DFT-r2SCAN run on PdSe₅ in C2/m (remark: doubtful: it relaxed to a cell whose proportions differ from the given one's by over 8%) finished: formation energy per atom = -0.11 eV/atom
PET-OMAD-S (machine-learned potential) run on CaRu₂BSi₂ in P4/mmm finished: formation energy per atom = -0.59 eV/atom
DFT-PBEsol run on FeCo₃Si₂ in Cm, 38% unlike-species pairs, Cm ordering finished: formation energy per atom = -0.45 eV/atom
DFT-HSE06 run on Cu₂CaGeTe₄ in I4̄2m (remark: doubtful: it includes the strain energy of another functional's geometry) finished: formation energy per atom = -0.53 eV/atom